Computed values

1. rock-salt MgO, (111) film clamped to the lattice of VN, space group R-3m, pseudocubic axes a ≤ b ≤ c: r²SCAN+rVV10 (remark: this method missed its lab check; r2SCAN+rVV10 missed a lab check of how strain shifts anatase's soft mode) soft-mode frequency (E ∥ a) 447 cm⁻¹, soft TO mode frequency for E ∥ b 447 cm⁻¹, frequency of the soft mode polarized along c 447 cm⁻¹, relative contribution of the soft mode to the lattice dielectric constant along a 0.67, soft-mode fraction of the ionic dielectric constant along b 0.67, relative contribution of the soft mode to the lattice dielectric constant along c 0.67
2. Mg-substituted CaTiO3 perovskite (1 Mg replacing Ti, 1 O vacancy, 8-f.u. cell), most favorable arrangement found, cell and ions relaxed, space group P1, referred to pseudo-cubic axes a ≤ b ≤ c: r²SCAN+rVV10 (remark: this method missed its lab check; the cell is polar, so this may be a frozen ferroelectric's response) soft-mode frequency (E ∥ a) 98 cm⁻¹, soft TO mode frequency for E ∥ b 54 cm⁻¹, frequency of the soft mode polarized along c 91 cm⁻¹, relative contribution of the soft mode to the lattice dielectric constant along a 0.36, soft-mode fraction of the ionic dielectric constant along b 0.33, relative contribution of the soft mode to the lattice dielectric constant along c 0.12
3. perovskite-type CaTiO3 co-doped on the Ti sublattice with 1 Y and 1 Ta per 8 formula units, most favorable arrangement found, cell and ions relaxed, space group P1, referred to pseudo-cubic axes a ≤ b ≤ c: DFT-LDA (remark: the same calculation in r2SCAN+rVV10 missed its lab check; the cell is polar, so this may be a frozen ferroelectric's response) soft-mode frequency (E ∥ a) 100 cm⁻¹, soft TO mode frequency for E ∥ b 69 cm⁻¹, frequency of the soft mode polarized along c 125 cm⁻¹, relative contribution of the soft mode to the lattice dielectric constant along a 0.31, soft-mode fraction of the ionic dielectric constant along b 0.51, relative contribution of the soft mode to the lattice dielectric constant along c 0.12
4. periodically repeated stack of (001)-oriented TiO2 and ZrO2 layers on a common anatase lattice, 1 and 1 cation planes in turn, stress-free, space group C2, the ideal anatase cell's axes a ≤ b: DFT-LDA (remark: the same calculation in r2SCAN+rVV10 missed its lab check; the cell is polar, so this may be a frozen ferroelectric's response) soft-mode frequency (E ∥ a) 105 cm⁻¹, soft TO mode frequency for E ∥ b 105 cm⁻¹, frequency of the soft mode polarized along c 105 cm⁻¹, relative contribution of the soft mode to the lattice dielectric constant along a 0.51, soft-mode fraction of the ionic dielectric constant along b 0.51, relative contribution of the soft mode to the lattice dielectric constant along c 0.38
5. (001)-oriented TiO2/ZrO2 superlattice in the rutile structure, 5 and 1 cation planes in turn, stress-free, space group Cmcm, the ideal rutile cell's axes a ≤ b: DFT-LDA (remark: the same calculation in r2SCAN+rVV10 missed its lab check; the rutile cell can't hold a distortion that may lower it; undoped rutile TiO2 comes out much too soft) soft-mode frequency (E ∥ a) 149 cm⁻¹, soft TO mode frequency for E ∥ b 149 cm⁻¹, frequency of the soft mode polarized along c 55 cm⁻¹, relative contribution of the soft mode to the lattice dielectric constant along a 0.38, soft-mode fraction of the ionic dielectric constant along b 0.38, relative contribution of the soft mode to the lattice dielectric constant along c 0.52
6. rutile TiO2 with 1 Pb for Ti and 2 interstitial H in 8 formula units, lowest arrangement found, stress-free, space group Cm, the ideal rutile cell's axes a ≤ b: DFT (PBEsol) (remark: the same calculation in r2SCAN+rVV10 missed its lab check; undoped rutile TiO2 comes out much too soft) soft-mode frequency (E ∥ a) 50 cm⁻¹, soft TO mode frequency for E ∥ b 221 cm⁻¹, frequency of the soft mode polarized along c 154 cm⁻¹, relative contribution of the soft mode to the lattice dielectric constant along a 0.11, soft-mode fraction of the ionic dielectric constant along b 0.40, relative contribution of the soft mode to the lattice dielectric constant along c 0.12
7. anatase-type TiO2, (112) thin film, -1% in-plane biaxial strain, C2/c, ideal anatase cell setting with a ≤ b: r²SCAN+rVV10 (remark: this method missed its lab check; r2SCAN+rVV10 missed a lab check of how strain shifts anatase's soft mode) soft-mode frequency (E ∥ a) 240 cm⁻¹, soft TO mode frequency for E ∥ b 240 cm⁻¹, frequency of the soft mode polarized along c 346 cm⁻¹, relative contribution of the soft mode to the lattice dielectric constant along a 0.42, soft-mode fraction of the ionic dielectric constant along b 0.42, relative contribution of the soft mode to the lattice dielectric constant along c 0.99
8. perovskite-structured SrTiO3, (111) layer biaxially strained by -3%, C2/m space group, pseudocubic axes a, b, c sorted from shortest to longest: DFT-LDA (remark: the same calculation in r2SCAN+rVV10 missed its lab check; r2SCAN+rVV10 missed a lab check of how strain shifts anatase's soft mode; omits the quantum motion that keeps real SrTiO3 non-polar) soft-mode frequency (E ∥ a) 121 cm⁻¹, soft TO mode frequency for E ∥ b 121 cm⁻¹, frequency of the soft mode polarized along c 121 cm⁻¹, relative contribution of the soft mode to the lattice dielectric constant along a 0.54, soft-mode fraction of the ionic dielectric constant along b 0.35, relative contribution of the soft mode to the lattice dielectric constant along c 0.35
9. perovskite CaTiO3 with 7 Hf for Ti in 8 formula units, one quasi-random cell, stress-free, space group P-1, pseudocubic axes a ≤ b ≤ c: DFT-LDA (remark: the same calculation in r2SCAN+rVV10 missed its lab check) soft-mode frequency (E ∥ a) 88 cm⁻¹, soft TO mode frequency for E ∥ b 255 cm⁻¹, frequency of the soft mode polarized along c 255 cm⁻¹, relative contribution of the soft mode to the lattice dielectric constant along a 0.23, soft-mode fraction of the ionic dielectric constant along b 0.16, relative contribution of the soft mode to the lattice dielectric constant along c 0.15
10. (Sc, Cl) co-doped rutile TiO2 with 1 Sc replacing Ti and 1 Cl replacing O in 8 formula units, lowest-energy config. found, stress = 0, SG Cm, ideal rutile axes, a ≤ b: DFT (PBEsol) (remark: the same calculation in r2SCAN+rVV10 missed its lab check; the cell is polar, so this may be a frozen ferroelectric's response; undoped rutile TiO2 comes out much too soft) soft-mode frequency (E ∥ a) 67 cm⁻¹, soft TO mode frequency for E ∥ b 67 cm⁻¹, frequency of the soft mode polarized along c 137 cm⁻¹, relative contribution of the soft mode to the lattice dielectric constant along a 0.27, soft-mode fraction of the ionic dielectric constant along b 0.21, relative contribution of the soft mode to the lattice dielectric constant along c 0.23
11. rocksalt MgO with 1 Mg replaced by Be in a supercell of 16 formula units, biaxially strained (001) film, ε = +2%, Cm structure, pseudocubic axes apc ≤ bpc: DFT (PBEsol) (remark: the same calculation in r2SCAN+rVV10 missed its lab check; r2SCAN+rVV10 missed a lab check of how strain shifts anatase's soft mode) soft-mode frequency (E ∥ a) 343 cm⁻¹, soft TO mode frequency for E ∥ b 343 cm⁻¹, frequency of the soft mode polarized along c 400 cm⁻¹, relative contribution of the soft mode to the lattice dielectric constant along a 0.12, soft-mode fraction of the ionic dielectric constant along b 0.12, relative contribution of the soft mode to the lattice dielectric constant along c 0.13
12. (Al, F) co-doped rutile TiO2 with 1 Al replacing Ti and 1 F replacing O in 8 formula units, most stable candidate in the search, 0% biaxially strained (001) layer with Cm symmetry, rutile prototype axes with b ≥ a: DFT (PBEsol) (remark: the same calculation in r2SCAN+rVV10 missed its lab check; the cell is polar, so this may be a frozen ferroelectric's response; r2SCAN+rVV10 missed a lab check of how strain shifts anatase's soft mode; undoped rutile TiO2 comes out much too soft) soft-mode frequency (E ∥ a) 91 cm⁻¹, soft TO mode frequency for E ∥ b 91 cm⁻¹, frequency of the soft mode polarized along c 91 cm⁻¹, relative contribution of the soft mode to the lattice dielectric constant along a 0.12, soft-mode fraction of the ionic dielectric constant along b 0.12, relative contribution of the soft mode to the lattice dielectric constant along c 0.12
13. perovskite (SrTiO3)_8 containing 1 Ti-site Al and 1 O-site F, most favorable arrangement found, cell and ions relaxed, space group P1, referred to pseudo-cubic axes a ≤ b ≤ c: DFT (PBEsol) (remark: the same calculation in r2SCAN+rVV10 missed its lab check; the cell is polar, so this may be a frozen ferroelectric's response; its symmetry isn't settled; omits the quantum motion that keeps real SrTiO3 non-polar) soft-mode frequency (E ∥ a) 82 cm⁻¹, soft TO mode frequency for E ∥ b 33 cm⁻¹, frequency of the soft mode polarized along c 33 cm⁻¹, relative contribution of the soft mode to the lattice dielectric constant along a 0.28, soft-mode fraction of the ionic dielectric constant along b 0.11, relative contribution of the soft mode to the lattice dielectric constant along c 0.17
14. perovskite-structured CaZrO3, (001) film at +3% biaxial strain, space group Cc, pseudocubic axes a ≤ b: DFT-LDA (remark: the same calculation in r2SCAN+rVV10 missed its lab check; r2SCAN+rVV10 missed a lab check of how strain shifts anatase's soft mode) soft-mode frequency (E ∥ a) 220 cm⁻¹, soft TO mode frequency for E ∥ b 192 cm⁻¹, frequency of the soft mode polarized along c 262 cm⁻¹, relative contribution of the soft mode to the lattice dielectric constant along a 0.12, soft-mode fraction of the ionic dielectric constant along b 0.10, relative contribution of the soft mode to the lattice dielectric constant along c 0.22
15. perovskite SrHfO3, (001) film at +2% biaxial strain, space group Pnma, pseudocubic axes a ≤ b: DFT (PBEsol) (remark: the same calculation in r2SCAN+rVV10 missed its lab check; r2SCAN+rVV10 missed a lab check of how strain shifts anatase's soft mode) soft-mode frequency (E ∥ a) 109 cm⁻¹, soft TO mode frequency for E ∥ b 109 cm⁻¹, frequency of the soft mode polarized along c 114 cm⁻¹, relative contribution of the soft mode to the lattice dielectric constant along a 0.28, soft-mode fraction of the ionic dielectric constant along b 0.28, relative contribution of the soft mode to the lattice dielectric constant along c 0.34
16. anatase TiO2 co-doped with 1 Al substituting for Ti and 1 interstitial H per 16 formula units, relaxed to zero stress, lowest-energy configuration sampled, SG P1, axes as in ideal anatase, a ≤ b: r²SCAN+rVV10 (remark: this method missed its lab check) soft-mode frequency (E ∥ a) 207 cm⁻¹, soft TO mode frequency for E ∥ b 256 cm⁻¹, frequency of the soft mode polarized along c 330 cm⁻¹, relative contribution of the soft mode to the lattice dielectric constant along a 0.13, soft-mode fraction of the ionic dielectric constant along b 0.29, relative contribution of the soft mode to the lattice dielectric constant along c 0.13
17. rutile-phase TiO2 containing 2 Y in place of Ti and 1 vacant O site per 16 formula units, lowest in energy of the arrangements tried, relaxed to σij = 0, P1 space group, indexed on the ideal rutile cell with a ≤ b: DFT (PBEsol) (remark: the same calculation in r2SCAN+rVV10 missed its lab check; the rutile cell is partly reconstructed; the rutile cell can't hold a distortion that may lower it; the cell is polar, so this may be a frozen ferroelectric's response; undoped rutile TiO2 comes out much too soft) soft-mode frequency (E ∥ a) 223 cm⁻¹, soft TO mode frequency for E ∥ b 75 cm⁻¹, frequency of the soft mode polarized along c 61 cm⁻¹, relative contribution of the soft mode to the lattice dielectric constant along a 0.11, soft-mode fraction of the ionic dielectric constant along b 0.14, relative contribution of the soft mode to the lattice dielectric constant along c 0.39
18. perovskite-type SrTiO3 in which hafnium replaces 1 of the titanium atoms in 4 formula units, (111)-oriented film under +2% biaxial strain, space group P1, pseudocubic axes with a ≤ b ≤ c: DFT-LDA (remark: the same calculation in r2SCAN+rVV10 missed its lab check; for one orientation of the dopants; the cell is polar, so this may be a frozen ferroelectric's response; r2SCAN+rVV10 missed a lab check of how strain shifts anatase's soft mode; omits the quantum motion that keeps real SrTiO3 non-polar) soft-mode frequency (E ∥ a) 52 cm⁻¹, soft TO mode frequency for E ∥ b 93 cm⁻¹, frequency of the soft mode polarized along c 156 cm⁻¹, relative contribution of the soft mode to the lattice dielectric constant along a 0.20, soft-mode fraction of the ionic dielectric constant along b 0.11, relative contribution of the soft mode to the lattice dielectric constant along c 0.19
19. a (110) superlattice of rutile TiO2 and SiO2, 1 and 1 cation planes in turn, stress-free, space group Pmm2, the ideal rutile cell's axes a ≤ b: DFT (PBEsol) (remark: the same calculation in r2SCAN+rVV10 missed its lab check; the cell is polar, so this may be a frozen ferroelectric's response; undoped rutile TiO2 comes out much too soft) soft-mode frequency (E ∥ a) 212 cm⁻¹, soft TO mode frequency for E ∥ b 212 cm⁻¹, frequency of the soft mode polarized along c 136 cm⁻¹, relative contribution of the soft mode to the lattice dielectric constant along a 0.48, soft-mode fraction of the ionic dielectric constant along b 0.48, relative contribution of the soft mode to the lattice dielectric constant along c 0.12
20. a (111) superlattice of rock-salt MgO and BeO, 4 and 2 cation planes in turn, stress-free, space group P1, pseudocubic axes a ≤ b ≤ c: r²SCAN+rVV10 (remark: this method missed its lab check; the rock-salt cell is partly reconstructed; functionals give different space groups) soft-mode frequency (E ∥ a) 60 cm⁻¹, soft TO mode frequency for E ∥ b 60 cm⁻¹, frequency of the soft mode polarized along c 214 cm⁻¹, relative contribution of the soft mode to the lattice dielectric constant along a 0.12, soft-mode fraction of the ionic dielectric constant along b 0.12, relative contribution of the soft mode to the lattice dielectric constant along c 0.13
21. perovskite-type CaTiO3 co-doped on the Ti sublattice with 1 Y and 1 Nb per 8 formula units, most favorable arrangement found, cell and ions relaxed, space group P1, referred to pseudo-cubic axes a ≤ b ≤ c: DFT (PBEsol) (remark: the same calculation in r2SCAN+rVV10 missed its lab check; the cell is polar, so this may be a frozen ferroelectric's response) soft-mode frequency (E ∥ a) 58 cm⁻¹, soft TO mode frequency for E ∥ b 68 cm⁻¹, frequency of the soft mode polarized along c 81 cm⁻¹, relative contribution of the soft mode to the lattice dielectric constant along a 0.23, soft-mode fraction of the ionic dielectric constant along b 0.12, relative contribution of the soft mode to the lattice dielectric constant along c 0.10
22. rutile TiO2 with 2 Al for Ti and 1 O vacancy in 8 formula units, lowest arrangement found, (001) film at +2% biaxial strain, space group Cm, the ideal rutile cell's axes a ≤ b: DFT (PBEsol) (remark: the same calculation in r2SCAN+rVV10 missed its lab check; the cell is polar, so this may be a frozen ferroelectric's response; r2SCAN+rVV10 missed a lab check of how strain shifts anatase's soft mode; undoped rutile TiO2 comes out much too soft) soft-mode frequency (E ∥ a) 233 cm⁻¹, soft TO mode frequency for E ∥ b 233 cm⁻¹, frequency of the soft mode polarized along c 127 cm⁻¹, relative contribution of the soft mode to the lattice dielectric constant along a 0.10, soft-mode fraction of the ionic dielectric constant along b 0.10, relative contribution of the soft mode to the lattice dielectric constant along c 0.63
23. (Al, P) co-doped anatase TiO2 (1 Al_Ti + 1 P_Ti in 16 f.u.), relaxed to zero stress, lowest-energy configuration sampled, SG P1, axes as in ideal anatase, a ≤ b: r²SCAN+rVV10 (remark: this method missed its lab check; the cell is polar, so this may be a frozen ferroelectric's response) soft-mode frequency (E ∥ a) 281 cm⁻¹, soft TO mode frequency for E ∥ b 252 cm⁻¹, frequency of the soft mode polarized along c 329 cm⁻¹, relative contribution of the soft mode to the lattice dielectric constant along a 0.09, soft-mode fraction of the ionic dielectric constant along b 0.18, relative contribution of the soft mode to the lattice dielectric constant along c 0.11
24. perovskite LaScO3, (001) film at +1% biaxial strain, space group P21/m, pseudocubic axes a ≤ b: DFT-LDA (remark: the same calculation in r2SCAN+rVV10 missed its lab check; r2SCAN+rVV10 missed a lab check of how strain shifts anatase's soft mode) soft-mode frequency (E ∥ a) 156 cm⁻¹, soft TO mode frequency for E ∥ b 134 cm⁻¹, frequency of the soft mode polarized along c 156 cm⁻¹, relative contribution of the soft mode to the lattice dielectric constant along a 0.34, soft-mode fraction of the ionic dielectric constant along b 0.60, relative contribution of the soft mode to the lattice dielectric constant along c 0.26
25. rutile-structured TiO2 with Ti-site Zr substitution (1 in 8 f.u.), (101) film coherently strained to IrO2, space group P-1, ideal rutile axes: r²SCAN+rVV10 (remark: this method missed its lab check; for one orientation of the dopants; r2SCAN+rVV10 missed a lab check of how strain shifts anatase's soft mode; undoped rutile TiO2 comes out much too soft) soft-mode frequency (E ∥ a) 50 cm⁻¹, soft TO mode frequency for E ∥ b 50 cm⁻¹, frequency of the soft mode polarized along c 50 cm⁻¹, relative contribution of the soft mode to the lattice dielectric constant along a 0.42, soft-mode fraction of the ionic dielectric constant along b 0.34, relative contribution of the soft mode to the lattice dielectric constant along c 0.22
26. anatase TiO2 with 1 Ta for Ti and 1 N for O in 8 formula units, lowest arrangement found, stress-free, space group Cm, the ideal anatase cell's axes a ≤ b: DFT-LDA (remark: the same calculation in r2SCAN+rVV10 missed its lab check) soft-mode frequency (E ∥ a) 247 cm⁻¹, soft TO mode frequency for E ∥ b 238 cm⁻¹, frequency of the soft mode polarized along c 328 cm⁻¹, relative contribution of the soft mode to the lattice dielectric constant along a 0.58, soft-mode fraction of the ionic dielectric constant along b 0.54, relative contribution of the soft mode to the lattice dielectric constant along c 0.43
27. perovskite-structured SrTiO3, film orientation: (001), in-plane lattice: clamped to CaRuO3, space group: I4cm, axes: pseudocubic with a ≤ b: DFT (PBEsol) (remark: the same calculation in r2SCAN+rVV10 missed its lab check; the cell is polar, so this may be a frozen ferroelectric's response; r2SCAN+rVV10 missed a lab check of how strain shifts anatase's soft mode; omits the quantum motion that keeps real SrTiO3 non-polar) soft-mode frequency (E ∥ a) 90 cm⁻¹, soft TO mode frequency for E ∥ b 90 cm⁻¹, frequency of the soft mode polarized along c 143 cm⁻¹, relative contribution of the soft mode to the lattice dielectric constant along a 0.12, soft-mode fraction of the ionic dielectric constant along b 0.12, relative contribution of the soft mode to the lattice dielectric constant along c 0.34
28. perovskite-structured SrTiO3, (110) film clamped to the lattice of SrIrO3, space group Cc, pseudocubic axes a ≤ b: r²SCAN+rVV10 (remark: this method missed its lab check; the cell is polar, so this may be a frozen ferroelectric's response; its symmetry isn't settled; r2SCAN+rVV10 missed a lab check of how strain shifts anatase's soft mode; omits the quantum motion that keeps real SrTiO3 non-polar) soft-mode frequency (E ∥ a) 39 cm⁻¹, soft TO mode frequency for E ∥ b 26 cm⁻¹, frequency of the soft mode polarized along c 26 cm⁻¹, relative contribution of the soft mode to the lattice dielectric constant along a 0.52, soft-mode fraction of the ionic dielectric constant along b 0.10, relative contribution of the soft mode to the lattice dielectric constant along c 0.21
29. anatase-phase TiO2 with 1 Ti replaced by La and 1 O replaced by F in a cell of 8 formula units, configuration: lowest energy found, stress: zero, space group: Cm, axes: ideal anatase with a ≤ b: r²SCAN+rVV10 (remark: this method missed its lab check; functionals give different space groups; the cell is polar, so this may be a frozen ferroelectric's response) soft-mode frequency (E ∥ a) 142 cm⁻¹, soft TO mode frequency for E ∥ b 28 cm⁻¹, frequency of the soft mode polarized along c 243 cm⁻¹, relative contribution of the soft mode to the lattice dielectric constant along a 0.11, soft-mode fraction of the ionic dielectric constant along b 0.11, relative contribution of the soft mode to the lattice dielectric constant along c 0.16
30. perovskite-type SrTiO3 in which hafnium replaces 4 of the titanium atoms in 8 formula units, Cc (No. 9), one stress-free SQS cell, pseudocubic setting with a ≤ b ≤ c: DFT-LDA (remark: the same calculation in r2SCAN+rVV10 missed its lab check; the cell is polar, so this may be a frozen ferroelectric's response; its symmetry isn't settled; omits the quantum motion that keeps real SrTiO3 non-polar) soft-mode frequency (E ∥ a) 106 cm⁻¹, soft TO mode frequency for E ∥ b 20 cm⁻¹, frequency of the soft mode polarized along c 20 cm⁻¹, relative contribution of the soft mode to the lattice dielectric constant along a 0.16, soft-mode fraction of the ionic dielectric constant along b 0.10, relative contribution of the soft mode to the lattice dielectric constant along c 0.10
31. rutile TiO2, (100) film strained 50% of the way to the lattice of SnO2, space group Pnn2, the ideal rutile cell's axes: DFT (PBEsol) (remark: the same calculation in r2SCAN+rVV10 missed its lab check; the cell is polar, so this may be a frozen ferroelectric's response; r2SCAN+rVV10 missed a lab check of how strain shifts anatase's soft mode; undoped rutile TiO2 comes out much too soft) soft-mode frequency (E ∥ a) 178 cm⁻¹, soft TO mode frequency for E ∥ b 163 cm⁻¹, frequency of the soft mode polarized along c 236 cm⁻¹, relative contribution of the soft mode to the lattice dielectric constant along a 0.90, soft-mode fraction of the ionic dielectric constant along b 0.93, relative contribution of the soft mode to the lattice dielectric constant along c 0.95
32. anatase TiO2 co-doped with 1 B substituting for Ti and 1 interstitial H per 8 formula units, relaxed to zero stress, lowest-energy configuration sampled, SG P1, axes as in ideal anatase, a ≤ b: DFT-LDA (remark: the same calculation in r2SCAN+rVV10 missed its lab check; the cell is polar, so this may be a frozen ferroelectric's response) soft-mode frequency (E ∥ a) 151 cm⁻¹, soft TO mode frequency for E ∥ b 130 cm⁻¹, frequency of the soft mode polarized along c 370 cm⁻¹, relative contribution of the soft mode to the lattice dielectric constant along a 0.10, soft-mode fraction of the ionic dielectric constant along b 0.13, relative contribution of the soft mode to the lattice dielectric constant along c 0.13